{"formula": "elementary step cyclo[C(CH(CH3)2)CHCHC(CH3)(O)CHCH]* -> cyclo[C(CH(CH3)2)CHCC(CH3)(O)CHCH]* + H* on the Ru(10-15) surface", "xc": "rev-vdW-DF2", "remark": "not checked against measurements", "ΔE_rxn (species adsorbed separately) [eV]": -0.14}
{"formula": "bare Ir(111)", "case": "surface Ir atom (bonded to 9 Ir, and to 2 C of the adsorbate; 0.1 Å above the adsorbate-free surface's top heavy atom; one of 2 alike) beside intact adsorbed benzene, coverage 0.98 per nm²", "xc": "RPBE ΔSCF on r2SCAN+rVV10 geometries", "remark": "its lab check passed, but had no case like this", "Ir 4f7/2 binding energy (referenced to the Fermi level, calibrated to one measured line) [eV]": 60.64, "Ir 4f7/2 chemical shift referenced to the substrate's own Ir 4f7/2 line [eV]": -0.17}
{"formula": "Mg-doped wurtzite ZnO with Mg on 33.3% of cation sites", "case": "film orientation (0001), +2% biaxial strain, single quasi-random Zn32Mg16O48 supercell, mono-domain", "xc": "GGA-PBEsol", "remark": "not checked against measurements", "piezoelectric tensor element e33 [C/m2]": 1.79, "piezoelectric tensor element e31 [C/m2]": -0.54, "piezoelectric tensor element e15 [C/m2]": -0.38, "piezoelectric stress constant e31,f of a clamped thin film [C/m2]": -1.76}
{"formula": "C interstitial near the SiO2/4H-SiC(11-20) interface", "case": "4.7 Å deep in a-SiO2 from interface 1, coordination 2 O + 1 Si (q = +2), 1 O + 2 Si (q = -2)", "xc": "r²SCAN", "remark": "one site in one model; a metastable level in HSE06; includes a wider rearrangement of the stack; the defect moves or rebonds away from this site; not converged with the cell's size; the same calculation in HSE06 missed its lab check", "+2/+1 CTL referenced to the 4H-SiC VBM [eV]": 1.72, "+1/0 CTL referenced to the 4H-SiC VBM [eV]": 0.32}
{"formula": "V_O + H near the interface of a-SiO2 on a-InGaZnO4 (model 2)", "case": "3.4 Å from interface 2 on the amorphous InGaZnO4 side", "xc": "r²SCAN", "remark": "one site in one model; includes a wider rearrangement of the stack; a lower structure may be missing; the passivant doesn't stay bonded at the defect; its depth differs with its charge; not checked against measurements", "binding energy (positive if bound) relative to interstitial H 5.0 Å into the amorphous InGaZnO4, Fermi level at the VBM of amorphous InGaZnO4 [eV]": 0.35}
{"formula": "amorphous HfO2 with 6.7 OH per nm²", "case": "reaction C3H9Si* + H2O → C3H10OSi + H* at a full inhibitor layer of chlorotrimethylsilane (bound by SiMe3Cl + H* → SiC3H9* + HCl; 2.5 per nm²), 1.19 nm² cell, gas at 10 Pa", "xc": "transition-state theory on r2SCAN+rVV10", "remark": "this method missed its lab check on layers' densities and losses; one patch of a glass that a learned potential made; with estimated vibrations", "log10 of net reaction events per site per second at 150 °C, disregarding competing reactions": -13.1, "log10 of net reaction events per site per second at 250 °C, disregarding competing reactions": -10.5, "log10 of net reaction events per site per second at 350 °C, disregarding competing reactions": -8.8, "log10 of net reaction events per site per second at 450 °C, disregarding competing reactions": -7.5}
{"formula": "clean W(110) surface", "case": "reaction MoCl5 → MoCl4* + Cl* at a full inhibitor layer of thiophene (bound by thiophene → C4H4S*; 2.7 per nm²), less one molecule per cell,, 1.48 nm² surface unit cell, gas-phase pressure of 10 Pa", "xc": "transition-state theory on r2SCAN+rVV10", "remark": "not checked against measurements; with estimated vibrations", "log10 of net reaction events per site per second at 250 °C, disregarding competing reactions": 4.1, "log10 of net reaction events per site per second at 400 °C, disregarding competing reactions": 4.1, "log10 of net reaction events per site per second at 550 °C, disregarding competing reactions": 4.0}
{"formula": "scandium-doped tetragonal HfO2 (P42/nmc), 6.25% of cation sites, with O vacancies on 1.56% (compensating) plus 1.56% (uncompensated) of O sites", "case": "fully relaxed, single Hf30Sc2O62 SQS", "xc": "r²SCAN", "remark": "not checked against measurements; the tetragonal cell is distorted, and is tetragonal only on average", "⟨ε_∞⟩": 4.83}